First-principles data

Calculations on Ni4Cu3Zn(100) [I4/mmm] (4.0 Å thick layer) with r2SCAN+rVV10 (remark: doubtful: the cells may be in different spin or electronic states, so their differences needn't come from the stated change) yield a work function of 4.80 eV.